DFT results

NiCuAl (110) surface (I4mm, #107), 8.2 Å thick film
functional: DFT-PBEsol
density of states within about 0.2 eV of the Fermi energy: 0.482 states/eV per atom

Zr$_3$Fe$_2$Cu$_2$P$_4$ (P$\bar{3}$m1, #164), substitutional Hf impurity at the Zr site (next to 6 Cu and 6 P), substituted fraction x = 1/9
functional: PBEsol+DMFT
largest screened d-shell local moment in the paramagnetic phase: 0.311 μB
largest instantaneous d-shell magnetic moment: 1.742 μB

In$_4$Ga$_3$AlSb$_8$ (Pm, #6), substitutional Zn impurity at the Ga site (site 1 of 3), substituted fraction x = 1/6
functional: DFT (r2SCAN)
ΔE$_{sub}$: 0.36 eV

SrPdNiZn (11$\bar{2}$0) surface (R3m, #160), 8.5 Å thick film
functional: DFT-PBEsol
work function: 3.61 eV

Hf$_4$MoPd (110) surface (P4/mmm, #123), 9.4 Å thick film
functional: DFT-PBEsol
work function: 4.34 eV

NbAsO$_5$ (P4/n, #85), substitutional Ge impurity at the Nb site, substituted fraction x = 1/8
functional: HISS
M$_{tot}$ per cell: 1 μB
highest spin magnetic moment among all atomic sites: 0.869 μB

In3Ga2AlAs6 (Pmm2), neutral As vacancy (site 2 of 4), 24-atom cell
functional: DFT (r2SCAN)
calculated largest E$_g$ near the Fermi energy: 0.425 eV
calculated HOMO-LUMO gap: 0.000 eV

Zn$_2$SnSiN$_4$ (Pmn2$_1$, #31), substitutional Bi impurity at the Si site, substituted fraction x = 1/4
functional: optB86b-vdW
remark: doubtful: it includes the strain energy of another functional's geometry
ΔE$_{sub}$: 6.41 eV

Rh$_2$ZnGe (110) surface (Fm$\bar{3}$m, #225), 10.6 Å thick film
functional: DFT-PBEsol
density of states within about 0.2 eV of the Fermi energy: 0.381 states/eV per atom

TiVRuSn (110) surface (F$\bar{4}$3m, #216), 6.7 Å thick film
functional: DFT (LDA)
density of states within about 0.2 eV of the Fermi energy: 1.097 states/eV per atom
spin polarization near E$_F$: 27.07 %
highest spin magnetic moment among all atomic sites: 1.967 μB

Zr$_3$Ti$_3$SiAs$_2$ (P$\bar{6}$2m, #189)
functional: MACE-MPA-0 (machine-learned potential)
G$_{VRH}$: 83.74 GPa
isotropic Young's modulus in the Voigt–Reuss–Hill (VRH) scheme: 211.1 GPa
single-crystal elastic constant C11: 244.6 GPa
single-crystal elastic constant C12: 101.4 GPa
single-crystal elastic constant C13: 97.32 GPa
single-crystal elastic constant C33: 240.4 GPa

InGa$_3$P$_2$As$_2$ (P$\bar{4}$m2, #115), substitutional Ge impurity at the P site, substituted fraction x = 1/8
functional: DFT (r2SCAN)
lattice parameter along the a axis: 3.992 Å
c: 11.52 Å
average distance from the dopant site to its 4 nearest neighbors: 2.433 Å
relative change in volume per atom: 0.779 %

MgPtAl (Pnma), neutral Al interstitial, 24-atom cell, from the pure elements
functional: r2SCAN+rVV10
remark: doubtful: it includes the strain energy of another functional's geometry
defect formation energy: 1.71 eV

V$_3$Cr$_2$ (001) surface (I4/mmm, #139), 7.3 Å thick film
functional: hybrid DFT (HSE06)
remark: doubtful: it includes the strain energy of another functional's geometry
surface energy γ: 2.67 J/m2

FeNi3P2 (C2/c)
functional: DFT-PBEsol
remark: doubtful: it relaxed to a cell whose proportions differ from the given one's by over 8%
Debye temperature Θ$_D$ from the average sound velocity: 432.6 K

Sr$_4$Zn$_4$BiAs$_3$F$_4$ (I4mm, #107)
functional: DFT-PBEsol
remark: doubtful
reciprocal of the direction-averaged inverse hole effective mass: 0.285 m₀

Ta$_3$V (110) surface (Fm$\bar{3}$m, #225), 4.5 Å thick film
functional: DFT-PBEsol
density of states within about 0.2 eV of the Fermi energy: 1.544 states/eV per atom

La3Y6In9Bi2Te16 (P1), middle pair
functional: r2SCAN+SOC
remark: doubtful: it includes the strain energy of another functional's geometry
E(pair) − E(isolated defects): 0.059 eV

ZnAs2 (P43212), (001) surface, 14.5 Å film
functional: PBEsol+U
calculated smallest direct gap: 1.430 eV
experiment: bulk ZnAs2 (P21/c): band gap 0.9 eV (298 K)

TiMoReS$_6$, 2D slab
functional: DFT-PBEsol
density of states within about 0.4 eV of the Fermi energy: 0.204 states/eV per atom

eulytite (Bi$_4$Si$_3$O$_{12}$), substitutional Cd impurity at the Si site, substituted fraction x = 1/6
functional: DFT (r2SCAN)
M$_{tot}$ per cell: 2 μB
highest spin magnetic moment among all atomic sites: 0.136 μB

Sc$_5$PdNi$_4$ (110) surface (P4/mmm, #123), 6.7 Å thick film
functional: DFT-PBEsol
work function: 3.69 eV

HfGaAl2 (Fmmm)
functional: r2SCAN+rVV10
density of states within about 0.4 eV of the Fermi energy: 0.279 states/eV per atom

SrAu$_2$AgGe (Imm2, #44)
functional: PET-OMAD-S (machine-learned potential)
lowest optical phonon frequency at Γ (imaginary shown as negative): 38.11 1/cm